DFT (r2SCAN) gives the 36 Zn atoms in amorphous Ga-Zn oxide (Ga:Zn = 1:1) (defect-free, quenched sample 6) (remark: not checked against measurements; a learned potential made the glass) a mean Zn 1s core-level binding-energy shift in the initial-state approximation for the 32 sites bonded to 4 O, with respect to the mean of all Zn sites of -0.02 eV and a mean Zn 1s core-level binding-energy shift in the initial-state approximation for the 3 sites bonded to 5 O, with respect to the mean of all Zn sites of -0.06 eV.